First-principles data

Crystal & Space group & System & Functional & Remark & Result \\
\hline
gallium phosphide (GaP) & - & arsenic at the gallium position, charge +2, no free-carrier scattering, 1e20 defects/cm³, 300 K, relaxation-time approximation & PBEsol (partly with r²SCAN force constants) + T-matrix and Boltzmann transport & the same calculation in r2SCAN missed its lab check on dopants that give free carriers; the defect's scattering is probably a little low & phonon frequency (below which 50% of the heat is carried) 1.8 THz; phonon mean free path (below which 50% of the heat is carried) 730 nm \\
aluminum nitride (AlN) & - & antisite aluminum on the nitrogen sublattice, charge +3, spin 1/2, about C1 symmetry, nucleus: Al with 3 N at 1.83 to 1.87 Å and 1 Al at 2.54 Å, 2.54 Å from the atom with the most spin & DD-PBE0 on HSE06 geometries & this charge is never the stable one & quadrupole coupling eQVzz/h of ²⁷Al 14.4 MHz; net spin on the atom (in its Voronoi cell) 0.104 electrons \\
YCuSb2 & P4/nmm & r2SCAN structure & LAK & - & mean Fermi velocity 9.95 ×10⁵ m/s \\
InGaZnO4 & P2/m & Ag on Ga's site, Ga and Zn ordered in rows, charge -2, atom: O with 1 Ga at 1.81 Å, 2 Zn at 1.90 to 2.05 Å and 1 Ag at 2.29 Å, 2.3 Å from the defect & r²SCAN ΔSCF & such values missed their lab check & core-level O 1s binding-energy shift (relative to the same site in the perfect crystal) -1.51 eV; core-level O 1s binding-energy shift (relative to the mean over O's sites in the perfect crystal) -1.24 eV; initial-state part of the O 1s shift (relative to the same site in the perfect crystal) -1.40 eV; final-state (screening) part of the O 1s shift (relative to the same site in the perfect crystal) -0.11 eV \\
ruthenium adatom on silver (111) & - & - & r²SCAN+rVV10 & this method missed its lab check on metal adatoms & adsorption energy from the free atom (negative if bound) -2.679 eV \\
single Ru atom on freestanding 1T-PtS2 monolayer with two S vacancies at nearest sites on opposite faces & - & where it lands, in a periodic sheet of 46 atoms & r²SCAN+rVV10 & - & highest filled level relative to the vacuum (on the atom's side) -5.53 eV; lowest empty level relative to the vacuum (on the atom's side) -4.83 eV \\
amorphous HfO2 with 6.7 OH per nm² & - & reaction O-H* + Hf(MeCp)2Me(OMe) → O-Hf(MeCp)2(OMe)* + CH4 (Hf(MeCp)2Me(OMe) = methoxo(methyl)bis(methylcyclopentadienyl)hafnium) at a full inhibitor layer of butanethiol (bound by BuSH + OH* → C4H9S* + H2O; 3.3 per nm²), less one molecule per cell,, 1.19 nm² cell, gas at 10 Pa & transition-state theory on ωB97M-V//r²SCAN+rVV10 & not checked against measurements; one patch of a glass that a learned potential made; with estimated vibrations & log10 of the rate constant of the reaction from the adsorbed state in s⁻¹ (250 °C) 4.6 \\
3C-SiC (space group F-43m) doped with 1.5×10²¹ cm⁻³ As occupying 3.12% of the Si sites & - & periodic array of neutral dopants, at the undoped r2SCAN lattice, no spin-orbit coupling & LAK on r²SCAN geometries & not checked against measurements & band velocity relative to the undoped band's (corrected for the array's band folding, at the Fermi surface) 0.99; spectral weight kept by the unfolded band (at the Fermi surface) 99 %; share of the band on As (at the Fermi surface) 4.7 %; share of the band on the replaced atom before doping (at the Fermi surface) 2.3 % \\
interstitial H near the interface of monoclinic HfO2(001) on amorphous SiO2 & - & 1.5 Å into the amorphous SiO2 from interface 1, bonded to 1 O at charge +1, bonded to 1 Si at charge -1, Fermi level at the VBM of monoclinic HfO2, against H2 molecules & r²SCAN & one site in one model; not checked against measurements & formation energy (charge +1) -2.65 eV; formation energy (charge -1) 3.93 eV \\
single Cl-for-O substitution in an amorphous oxide with cation composition In:Ga:Zn = 1:3:2 & - & at an O site originally bonded to Ga at 1.89 Å, Zn at 1.99 Å, Zn at 1.99 Å, Zn at 2.00 Å & HSE06 (relaxed in HSE06) & a learned potential made the glass; not checked against measurements; one site in one model; includes a lasting rearrangement of the glass & reaction energy of filling the O vacancy (negative if favourable) (from ½Cl2, charge 0 when empty and +1 when filled, Fermi level at the conduction band minimum) -1.79 eV; reaction energy of filling the O vacancy (negative if favourable) (from ½Cl2, charge +2 when empty and +1 when filled, Fermi level at the conduction band minimum) -1.43 eV \\
gaseous Se(NHMe)2⁻ & - & doublet, in loosely held pieces, anion of: bis(methylamido)selenium & ωB97X-D3(BJ) & the ion is at best metastable & zero-point energy 2.850 eV \\
tantalum diboride (TaB2) & P6/mmm & V_B–H complex & r²SCAN+rVV10 on rescaled r²SCAN geometries & not checked against measurements; the real crystal is probably full of vacancies, unlike this ideal one & log10 of the vacancies per host atom needed to trap half of the H (100 °C) -22.2; log10 of the vacancies per host atom needed to trap half of the H (400 °C) -12.4; log10 of the vacancies per host atom needed to trap half of the H (800 °C) -7.9 \\
Ge dangling bond back-bonded to three Ge atoms near the GeO2/Ge(001) interface & - & 0.9 Å into the Ge from interface 1, total charge 0, reaction: Ge-H + H2O → Ge-OH + H2 & HSE06 & one path at one site in one model; not checked against measurements & energy of the initial state relative to the neutral passivated site alone and H2O in the gas 0.07 eV; energy of the transition state relative to the neutral passivated site alone and H2O in the gas 1.85 eV \\
F-adsorbed monolayer MoS2 at a coverage of 5.7 F nm⁻² & - & reaction F(g) → F(surface), 1.40 nm² cell & r²SCAN+rVV10 & not checked against measurements; a rebuilt layer, which a real surface needn't reach; its electronic state is in doubt & mean reaction energy (from zero up to this coverage) -2.77 eV \\
Si-O bond-breaking reaction in wet etching of As-doped oxide (modeled as a SiF3-OAs(OH)2 cluster) by aqueous HF2⁻ & - & 3 further explicit waters, etchant at 1 mol/L, associative path & PBE0-D3(BJ)/SMD//B3LYP-D4 & this method missed its lab check & Gibbs energy of the reactant complex relative to the separated reactants (25 °C) 16.7 kJ/mol; Gibbs energy of the first transition state relative to the separated reactants (Si-O forms and H transfer, 25 °C) 21.8 kJ/mol; Gibbs energy of the first intermediate relative to the separated reactants (adduct, 25 °C) 6.2 kJ/mol; Gibbs energy of the second transition state relative to the separated reactants (Si-F forms and H transfer, 25 °C) 34.5 kJ/mol; Gibbs energy of the second intermediate relative to the separated reactants (adduct, 25 °C) -9.8 kJ/mol; Gibbs energy of the third transition state relative to the separated reactants (Si-O breaks, 25 °C) 7.4 kJ/mol \\
sudburyite (palladium antimonide) & - & r2SCAN structure & LAK + Boltzmann transport with a constant mean free path & the same calculation in r2SCAN missed its lab check & apparent carrier density from the size of the mean Hall coefficient at 295 K 7.46 ×10²² cm⁻³; Hall mobility at 295 K per nm of mean free path 0.799 cm²/(V s) \\
the gas-phase ion-pair formation e⁻ + Me-amd → CH3NC(CH3)N⁺ (rearranged) + CH3⁻ + e⁻ & - & parent molecule: the neutral radical of the N,N'-dimethylacetamidinato ligand & PBE0-D3(BJ)//ωB97X-D3(BJ) & not checked against measurements & thermochemical threshold energy at 0 K 9.81 eV \\
Ti replacing Si at the (131) twin boundary of C54-type TiSi2 & - & 1.37 solute atoms per nm², with a the shortest axis and c the longest & LAK + Landauer transport & the same calculation in r2SCAN missed its lab check on pure metals' clean boundaries; may not be converged & specific resistance added to the clean boundary's -0.040 fΩ m²; specific resistance 1.87 fΩ m²; mean electron reflection probability 54.0 %; Landauer conductance per area 0.2890 ×10¹⁵ S/m² \\
SrPdIn2 & Cmcm & r2SCAN structure, axes a < c < b & r²SCAN + Boltzmann transport with a constant mean free path & not checked against measurements & transverse orbital magnetoresistance Δρ/ρ (averaged over three axes, with field times mean free path at 100 T nm) 2.6 %; transverse orbital magnetoresistance Δρ/ρ (averaged over three axes, with field times mean free path at 1000 T nm) 49 %; longitudinal orbital magnetoresistance Δρ/ρ (averaged over three axes, with field times mean free path at 100 T nm) 0.83 %; longitudinal orbital magnetoresistance Δρ/ρ (averaged over three axes, with field times mean free path at 1000 T nm) 16 % \\
PtAg3 & Pm-3m & averaged over orientations, single crystal with fully diffuse surfaces & r²SCAN + a Boltzmann size-effect model & not checked against measurements; its bulk resistivity comes from a calculation that missed its lab check & thin-film resistivity at 295 K (5 nm thick) 11.3 μΩ cm; thin-film resistivity at 295 K (10 nm thick) 7.35 μΩ cm; thin-film resistivity at 295 K (20 nm thick) 5.12 μΩ cm; thin-film resistivity at 295 K (50 nm thick) 3.61 μΩ cm \\
Si(100)-(2×1), with one Cl on each dimer atom & - & etch step (*Si)2(*SiCl)SiCl → the surface without it + SiCl2(g) (SiCl2 leaving, with its neighbour's Cl), 1.18 nm² cell & RPBE//r²SCAN+rVV10 & r2SCAN+rVV10 missed its lab check on barriers; for the first to leave a perfect terrace & activation barrier 4.40 eV; reverse barrier (from the adsorbed products) -0.01 eV \\
amorphous InGaZnO_x (In/Ga/Zn molar ratio 2/2/1) & - & O atom (bonded to 1 In and 2 Ga; 3.40 Å from the defect) at interstitial H (charge -1; as H on metal; nearest metals Ga at 1.7 Å, Zn at 1.8 Å, Zn at 2.7 Å, Ga at 3.0 Å and Ga at 3.1 Å) & HSE06 on r²SCAN geometries & such values missed their lab check; a learned potential made the glass; usually not the lowest form at this charge & quadrupole coupling C_Q of ¹⁷O -5.93 MHz \\
gas-phase reaction RuF5 → RuF4 + F & - & - & ωB97M(2)//PBE0-D3(BJ) & not checked against measurements & reaction enthalpy at 298 K 257.2 kJ/mol \\
β-Si3N4(0001) slab terminated by 6.0 NH2 and 6.0 NH per square nanometer of surface & - & Al atom (bonded to H and 2 C, and to N of the surface) of intact adsorbed AlHMe2, coverage 0.67 per nm² & PBEsol ΔSCF on r²SCAN+rVV10 geometries & its lab check passed, but had no case like this; its calibration, in a metal, may not carry over & core-level Al 2p3/2 binding energy (from the vacuum level of the adsorbate-free surface, calibrated to one measured line) 76.24 eV \\
3C-silicon carbide & - & nitrogen at an interstitial site, 3C polytype, charge 0, spin 1/2, about C2v symmetry, nucleus: C with 4 Si at 1.85 to 1.89 Å, 2.79 Å from the atom with the most spin, mean of 4 alike & PBEsol on HSE06 geometries & - & isotropic ¹³C hyperfine coupling a 15.3 MHz; axial ¹³C hyperfine coupling b (A∥ = a + 2b) 2.85 MHz; net spin on the atom (in its Voronoi cell) 0.027 electrons \\
gaseous AlFBr & - & name: bromofluoroaluminium & ωB97M-V//ωB97X-D3(BJ) & - & change in the cation's energy on relaxing from the neutral's geometry -0.92 eV; change in the anion's energy on relaxing from the neutral's geometry -0.46 eV \\
the gas-phase dissociative ionization e⁻ + ZrF2(OH)2 → ZrF2(OH) + OH⁺ + 2 e⁻ & - & - & CCSD(T)//ωB97X-D3(BJ) & not checked against measurements & thermochemical threshold energy at 0 K 18.46 eV \\
HfNi4As2 & P42/mnm & r2SCAN structure & HSE06 + Boltzmann transport with a constant relaxation time & the same calculation in r2SCAN missed its lab check on Hall coefficients for a constant mean free path & ordinary weak-field Hall coefficient at 295 K (negative if electron-like) (field along a) 0.200 ×10⁻¹⁰ m³/C; ordinary weak-field Hall coefficient at 295 K (negative if electron-like) (field along c) 4.01 ×10⁻¹⁰ m³/C; ordinary weak-field Hall coefficient at 295 K (negative if electron-like) (averaged over directions) 1.47 ×10⁻¹⁰ m³/C \\
polar orthorhombic (Pca21) ZrO2 with Ga on 12.5% of the cation sites and F on 6.25% of the anion sites & - & stress-free, one quasi-random Zr28Ga4O60F4 cell, lowest unconstrained path found for polarization reversal in 32 formula units & HSE06 on r²SCAN+rVV10 geometries & not checked against measurements; its saddle is one of uniform reversal & switching barrier 38.1 meV per formula unit \\
gas-phase reaction TaEtCl4 → TaCl4 + Et & - & - & ωB97M(2)//PBE0-D3(BJ) & - & bond dissociation enthalpy at 298 K 221.2 kJ/mol \\
interstitial H in amorphous Ga2O3 & - & charge +1, as a hydroxyl whose O is bonded to Ga at 1.90 Å, Ga at 2.15 Å, with the next O 2.32 Å from H & r²SCAN & a learned potential made the glass; this method's wavenumbers just missed their lab check & harmonic O-H stretch wavenumber 3694 cm-1; O-H bond length 0.970 Å; Bader charge of H 0.60 e \\
bare Ru(0001) surface & - & surface Ru atom (bonded to 9 Ru, and to C of the adsorbate; 0.1 Å above the adsorbate-free surface's top heavy atom; one of 2 alike) beside intact adsorbed benzotriazole, coverage 0.99 per nm² & r²SCAN on r²SCAN+rVV10 geometries & - & Bader charge of Ru (ground state) 0.07 e; Bader charge of Ru (with the core hole, counting its charge) -0.23 e; range of the initial-state Ru 3d5/2 shifts over the like atoms (highest less lowest) 0.07 eV \\